Computed values

clean Ru(0001), H2O adsorbed on a full inhibitor layer of octylphosphonic acid (bound by OctPO3H2 → PC8H18O3* + ½ H2; 5.7 per nm²), cell footprint 1.57 nm² by r²SCAN+rVV10 (remark: this method missed its lab check on layers' densities and losses; includes a rearrangement of the surface) → non-dissociative adsorption energy (negative if bound) -0.87 eV